Calculated properties

Q: What does r2SCAN+rVV10 give for wurtzite-structure ZnO with 8.33% of its cation sites occupied by Cd ((0001) layer under equibiaxial strain of +1%, one Zn$_{44}$Cd$_{4}$O$_{48}$ special quasi-random cell, domain-wall-free polarity inversion through the h-BN-like layered structure) (remark: this method missed its lab check; real films switch at far lower fields)?
A: The theoretical intrinsic coercivity from the steepest slope of the polarization-reversal path, forward is 23.0 MV/cm and the theoretical intrinsic coercivity from the steepest slope of the polarization-reversal path, backward is 22.9 MV/cm.

Task: estimate the ωB97M-V//ωB97X-D3(BJ) result for gaseous V(SMe)4 (name: tetrakis(methanethiolato)vanadium) (remark: not checked against measurements).
Answer: electron affinity at the fixed neutral geometry 2.00 eV

Q: What does r2SCAN ΔSCF on r2SCAN+rVV10 geometries give for an F atom (in F5W; bonded to W; F-W 1.88 Å; one of 4 alike) of the adsorbed product of the step S-H* + WF6 → S-WF5* + HF on Ge(100)-(2×1):H,SH with one of each on every dimer and all SH along the same edge of the row (θ = 0.78 nm⁻²) (remark: not checked against measurements; the product may have lower forms; less sure, as electrons probably drifted into a level that the hole pulls down)?
A: The F 1s XPS chemical shift referenced to the F atom bonded to W in the free WF$_{6}$ molecule is -3.31 eV and the final-state contribution to the F 1s core-level shift relative to F bonded to W in gas-phase WF$_{6}$ is -2.30 eV.

Task: estimate the r2SCAN+rVV10 result for the reaction Si-Si + HCl → Si-Cl + H-Si of one molecule with one Si-Si bond in non-crystalline SiOₓ of composition x = 1.5 (Si$_{44}$O$_{66}$ cell) (at one 2.33 Å bond picked as typical, with the attacked Si bonded to 3 O and 1 Si, and the leaving Si to 1 O and 3 Si at angles of 104°, 108° and 114° to the bond, before the molecule comes) (remark: the glass is a bond-switching model).
Answer: Bader effective charge of the Si being attacked 2.25 e and net atomic charge of the leaving Si from Bader analysis 1.04 e

Q: What does optB86b-vdW on r2SCAN geometries give for La migration by the vacancy mechanism in Ti2N (P42/mnm) (on Ti's site, paired with a vacancy of Ti) (remark: not checked against measurements; activation energies built on it missed their lab check)?
A: The activation energy for migration in the [001] direction is 3.50 eV, the upper bound on the migration barrier for three-dimensional diffusion is 3.98 eV and the E$_{saddle}$,max (solute hops) − E$_{min}$ (solute–vacancy pair) is 3.50 eV.

Task: estimate the rev-vdW-DF2 result for an adlayer of CO on Al/Cu-terminated θ-CuAl2(101) (1.41 nm² cell).
Answer: eΦ at an adsorbate coverage of 0.7 per nm² 4.62 eV, mean atoms-in-molecules (Bader) net charge per adsorbate at 0.7 per square nanometre -2.18 e, eΦ at an adsorbate coverage of 4.3 per nm² 4.72 eV and mean atoms-in-molecules (Bader) net charge per adsorbate at 4.3 per square nanometre -1.71 e

Task: estimate the hybrid DFT (HSE06) result for an ordinary bond between two As atoms in the near-interface region of Al$_{2}$O$_{3}$ on (001)-oriented, As-terminated GaAs (1.5 Å into the GaAs from interface 2, the lower As-terminated (001) face of GaAs against Al2O3, at a site bonded to 1 Al + 1 As + 2 Ga, Fermi level at the VBM of GaAs) (remark: one site in one model; a charge may be bound only by the small cell; not checked against measurements).
Answer: relative formation energy at q = -1, referenced to the neutral site as built 1.28 eV

Q: What does RPBE on rescaled rev-vdW-DF2 geometries give for substitutional Ga at a lattice site 5.2 Å below the ferromagnetic Ni(100) surface (remark: the same calculation in rev-vdW-DF2 missed its lab check on pure metals)?
A: The energy to replace one nickel atom with gallium, referred to gaseous GaH$_{3}$ less 3/2 H$_{2}$ and to ferromagnetic solid nickel is -2.10 eV.

Q: What does DFT (r2SCAN) give for an O atom (bonded to 2 In and 1 Ga at 1.87 to 2.10 Å) in amorphous In-Ga-Zn-O (In:Ga:Zn = 1:2:1) (pristine, quenched model 5) (remark: such values missed their lab check; a learned potential made the glass)?
A: The ¹⁷O quadrupolar coupling constant C_Q is 5.60 MHz and the EFG asymmetry parameter η is 0.24.

Q: What does PBE0-D3(BJ)/SMD//B3LYP-D4 with no outer waters give for the aqueous conversion of [HfCl3(H2O)4]⁺ (pentagonal bipyramidal, singlet) to [HfCl3(H2O)3]⁺ (octahedral, singlet) (mass-balanced with liquid-phase water) (remark: not checked against measurements)?
A: The standard Gibbs free energy change at 25 °C is 0.5 kJ mol⁻¹.

Q: What does optB88-vdW on rev-vdW-DF2 geometries give for an ordered monolayer of the sulfonic acid C8H18O3S (R-SO3H → RSO3* + H*, R = octyl, H* on a surface anion) on bare tetragonal SrTiO3(001), TiO2-ended (remark: this kind of calculation missed its lab check)?
A: The surface coverage that minimizes the energy per molecule (out of 2.2, 3.3 and 4.95) is 3.30 molecules/nm².

Task: estimate the DFT (r2SCAN) result for GaAlAs2 (P-4m2) with C on 6.25% of the Al sites (6.8×10²⁰ cm⁻³) (ordered alloy, periodic array of neutral dopants, at the undoped r2SCAN lattice, no spin-orbit coupling) (remark: not checked against measurements).
Answer: VBM shift upon doping, with host-core alignment 0.006 eV, spectral weight P$_{Km}$(k) of the valence band edge state 97 %, C share of the VB edge 0.7 %, valence band edge spin splitting (minority minus majority) 0.013 eV, dopant-induced CB edge shift (host-core reference) -0.053 eV and spectral weight retained by the conduction band edge 92 %

Q: What does DD-RSH-CAM give for the As$_{\mathrm{Se}}$ defect in MgZn$_{3}$Se$_{4}$ (P$\bar{4}$3m, No. 215) (ordered alloy) (remark: a further charge may be stable; this method missed its lab check)?
A: The lowest stable charge state q is -1 e.

Q: What does r2SCAN molecular dynamics give for the recoil ejection of O from the surface of rearranged form of bare monoclinic ZrO2(001) (kick along the outward normal to the O atom, which has 2 O-Zr bonds to the surface and is outermost, 1.07 nm² cell at 0 K, one trajectory after a recoil of 10.22 eV)?
A: The outward normal displacement of O at t = 4.99 fs is 0.54 Å, the outward normal displacement of O at t = 10.82 fs is 1.07 Å, the outward normal displacement of O at t = 16.99 fs is 1.50 Å, the outward normal displacement of O at t = 26.04 fs is 2.03 Å, the outward normal displacement of O at t = 37.22 fs is 2.55 Å and the outward normal displacement of O at t = 50.97 fs is 3.07 Å.

Q: What does binary-encounter-Bethe (BEB) theory on G0W0 levels//ωB97X-D3(BJ) give for gaseous Si(nPr)(OMe) (name: methoxo(propyl)silicon) (remark: this method missed its lab check)?
A: The peak electron-impact total ionization cross section (TICS) is 17.5 Å².

Task: estimate the LAK on r2SCAN geometries result for an O atom (bonded to 2 Ga and 1 Zn; 2.81 Å from the defect) at an O vacancy holding one H (charge +1; as H on metal; the missing O was bonded to 2 Ga and 1 Zn; nearest metals Ga at 1.9 Å, Zn at 2.0 Å, Ga at 2.5 Å, Ga at 2.5 Å and Zn at 3.5 Å) in amorphous Ga-Zn oxide (Ga:Zn = 2:1) (remark: such values missed their lab check; a learned potential made the glass; includes a lasting rearrangement of the glass).
Answer: ¹⁷O quadrupolar coupling constant C_Q 4.70 MHz